Simulation summary

formula  symmetry  case  method  remark  maximum zone-center phonon frequency (no LO-TO splitting) [1/cm]
trigonal InGaPSb  P3m1, #156  shear strain of +4.5% between the [0001] and [1-100] directions  DFT-HSE06  without LO-TO splitting  333
monoclinic La4Se3SCl4  Pm, #6  biaxially strained by +1.2% in the (001) plane  DFT-PBEsol  without LO-TO splitting  243
monoclinic In3GaAs3Sb  Pm, #6  -1.5% axial strain in the [001] direction  DFT-r2SCAN  doubtful: differences from other cells or methods may come from unequal k-meshes, smearings or other settings; without LO-TO splitting  225
cubic CuLi  Pm-3m, #221  at the lattice parameters of PdLi  BEEF-vdW  without LO-TO splitting  297